crystal; symmetry; theory; E(VB) − E(VB−1) [eV]
Tl₂Mg(SeO₃)₂; R-3m; r²SCAN; 0.47
C₁₂H₇N₃OS; Cc; r²SCAN+rVV10; 0.07